DFT (r2SCAN) run on AlGa3N4 (space group R3m, no. 160), uniaxial [11-20] strain of +1.6%, laterally clamped (remark: without LO-TO splitting) finished: maximum zone-center phonon frequency (no LO-TO splitting) = 775 1/cm
PET-OMat-S (machine-learned potential) run on AgRbH3 (space group I4/mmm, no. 139) finished: lowest zone-center optical phonon frequency (negative if imaginary) = 49.71 1/cm